DFT results

When SnCa5Te6 [C2/m] is calculated with r2SCAN and r2SCAN+rVV10, the optical dielectric constant is 7.24, the ionic dielectric constant is 9.53, the refr. index is 2.69, the birefringence δ is 0.009, the reflectance in the transparent region below the gap is 0.210 and the electronic polarizability αe is 62.2 Å³ per formula unit.